crystal & symmetry & case & method & remark & specific surface energy [J m-2] \\
\hline
Pd8AuIn2 & Immm, #71 & (001) face, slab thickness = 12.0 Å & r²SCAN+SOC & - & 1.5 \\
CsBr2 & I4/mmm, #139 & (100) face, slab thickness = 12.2 Å & sX-LDA & doubtful: it includes the strain energy of another functional's geometry & 0.2 \\
Ba2CuO4 & I4/mmm, #139 & (001) face, slab thickness = 6.4 Å & GGA-PBEsol & - & 0.4 \\
RuPSe & P21/c, #14 & (010) face, slab thickness = 11.8 Å & r2SCAN meta-GGA & - & 1.3 \\
Ba6PN2 & C2/m, #12 & (010) face, slab thickness = 8.2 Å & SevenNet-l3i5 (machine-learned potential) & - & 0.1 \\
In4S3Se3 & C2, #5 & (100) face, slab thickness = 4.9 Å & PET-MAD-S 1.6 (machine-learned potential) & - & 0.4 \\
BaCuSn3 & I4mm & (100) surface, 7.3 Å film & MACE-MPA-0 (machine-learned potential) & - & 0.4 \\
Lu2ZrO5 & Cmcm, #63 & (001) face, slab thickness = 16.1 Å & mBEEF & doubtful: it includes the strain energy of another functional's geometry & 1.4 \\
ScAuIn & P-62m & (10-10) surface, 17.6 Å film & PET-OMat-S (machine-learned potential) & - & 1.1 \\
Ir2CoAl4 & R-3m, #166 & (0001) face, slab thickness = 13.3 Å & SevenNet-l3i5 (machine-learned potential) & - & 1.1 \\
YScTe & P4/nmm, #129 & (100) face, slab thickness = 8.4 Å & r2SCAN meta-GGA & - & 0.9 \\
ScTiIr & P-62m, #189 & (10-10) face, slab thickness = 15.0 Å & vdW-DF3-opt1 & doubtful: it includes the strain energy of another functional's geometry & 2.2 \\
V6Ga2C & I4/mmm & (101) surface, 8.8 Å film & r2SCAN meta-GGA & - & 2.4 \\
TiAgIn & C2/m, #12 & (100) face, slab thickness = 7.1 Å & GGA-PBEsol & - & 1.3 \\
SrLaZn2Si2 & P-3m1 & (11-20) surface, 6.3 Å film & HISS & doubtful: it includes the strain energy of another functional's geometry & 1.2 \\
Zr2Co2Sn & Cmmm, #65 & (100) face, slab thickness = 7.7 Å & rev-vdW-DF2 & doubtful: it includes the strain energy of another functional's geometry & 1.9 \\
YGe3 & Cmcm, #63 & (100) face, slab thickness = 8.0 Å & GGA-PBEsol & - & 1.3 \\
Y2RhSi2 & C2/m, #12 & (010) face, slab thickness = 8.3 Å & WC & doubtful: it includes the strain energy of another functional's geometry & 1.9 \\
Cs3Cl2Br & P-3m1 & (11-20) surface, 12.4 Å film & HSE06 hybrid DFT & - & 0.2 \\
Hf4Zr2CN5 & C2/m, #12 & (010) face, slab thickness = 4.8 Å & r2SCAN meta-GGA & - & 3.1 \\
Sc5SnBi4 & I4/m, #87 & (100) face, slab thickness = 9.4 Å & MACE-MPA-0 (machine-learned potential) & - & 0.7 \\
Ta2NbSiC4 & P3m1, #156 & (11-20) face, slab thickness = 6.6 Å & SOGGA & doubtful: it includes the strain energy of another functional's geometry & 2.2 \\
MgYbGa4 & P-6m2, #187 & (11-20) face, slab thickness = 4.4 Å & HSE12s & doubtful: it includes the strain energy of another functional's geometry & 0.9 \\
NaPdO6I & P312, #149 & (11-20) face, slab thickness = 5.1 Å & GGA-PBEsol & - & 1.3 \\